Calculated properties

Ba3Cu6GeSi2 (space group C2/m) / PBEsol+D3(BJ) (remark: doubtful: it includes the strain energy of another functional's geometry) / energy of mixing from BaCu2Si and BaCu2Ge in the R-3m structure: 0.683 meV/atom